{"formula": "BeTlCl3 (beryllium thallium chloride)", "sg": "C2/m", "case": "(1 1 0) surface, 20.4 Å film", "xc": "vdW-DF2", "electron affinity [eV]": 3.17}
{"formula": "KLiZnO2", "sg": "C2/m", "case": "(110) surface, 9.4 Å film", "xc": "HSE06", "electron affinity [eV]": 1.42}